First-principles data

Formula  Functional  Work per unit area to separate the interface into two free surfaces [J m-2]  d$_{min}$ (film–substrate) [angstrom]  Interfacial dipole shift [eV]
hexagonal BN (0001)/orthorhombic P (010) interface  r2SCAN+rVV10  0.365  3.43  -0.227